Ta(NH2)(HF) adsorbed on N-terminated ε-TaN(10-11) was studied in rev-vdW-DF2 (remark: some starts fell apart, so it may be short-lived), where its shortest Ta–N bond length between adsorbate and surface equals 1.97 Å, its shortest adsorbate-surface Ta-Ta bond length equals 2.76 Å, its shortest N–Ta bond length between adsorbate and surface equals 2.37 Å, its Ta–F bond length in the adsorbate equals 2.40 Å, its F–H bond length in the adsorbate equals 1.01 Å and its Ta–N bond length in the adsorbate equals 2.11 Å.